DFT results

## InAlAsSb in P3m1
DFT-HSE06 results
calculated energy gap: 0.65 eV

## LaCrSe3 in Pnma, no. 62
DFT-PBEsol results
volume: 21.7 Å^3/atom